First-principles data

r²SCAN predicts that the (11-2) surface of Cs3AlO3 (C2/m) has a γ$_{surf}$ of 0.27 J m⁻².
r²SCAN, for the best-conducting or the mean polarisation gives tetragonal PbCuOSe (I4/mmm) a lowest plasmon resonance energy (max-conductivity or avg. polarization) of 1.42 eV.
When Cu3AsS3 (I-43m) is measured, the density is 4.5 g/cm³ (approximate). r²SCAN gives cubic Cu$_3$AsS$_3$ (P2$_1$3) a calculated density of 4.44 g/cm^3, a signed distance to the hull of all other phases (positive above) of 67 meV per atom and an E$_{coh}$ of 3.57 eV per atom.
AMSET without the carriers' screening of phonons (r²SCAN's bands fitted to HSE06's, with spin-orbit coupling) gives HgIn2Te4 (P-42m) (temperature: 600, bands: hse06, carriers: holes, doping: 19) a Seebeck coefficient calculated with AMSET at 600 K and a hole concentration of 10¹⁹ cm⁻³ of 410 uV/K, a p-type PF_max (AMSET, 600 K) of 12.9 μW/(cm K²), a p-type PF_max (AMSET, best axis, 600 K) of 12.9 μW/(cm K²), a thermoelectric power factor (PF) anisotropy ratio, best/worst axis, with hole doping optimized for the best axis (AMSET, T = 600 K) of 1.0 and a p-type zT_max at 600 K for an assumed κ$_{lat}$ of 0.55.
vdW-DF3-opt2 gives rhombohedral PbSn$_2$As$_2$ (R$\bar{3}$m) a formation energy per atom of -0.09 eV per atom.
r²SCAN+rVV10 gives orthorhombic Pd$_3$P$_4$S$_2$ (Pbca) a total magnetic moment per atom of 0.00 μB/atom.
r²SCAN gives tetragonal LaNb$_4$O$_6$ (P4/mmm) a formation energy per atom of -2.64 eV per atom.
r²SCAN predicts that rhombohedral Pa$_2$PbC (R$\bar{3}$m) has a total magnetic moment per atom of 0.00 μB/atom.
r²SCAN predicts that cubic Ca$_4$PtGa$_{12}$ (Im$\bar{3}$m) has a formation energy per atom of -0.47 eV per atom.
r²SCAN+U gives orthorhombic InVO$_4$ a total magnetic moment per atom of 0.00 μB/atom.
r²SCAN predicts that trigonal LiAlGe$_2$Si$_5$As$_2$ (P3m1) has a volume of 21.3 Å^3/atom.
r²SCAN+U predicts that orthorhombic MgNb$_2$O$_4$ (Pnnm) has a calculated density of 5.79 g/cm^3.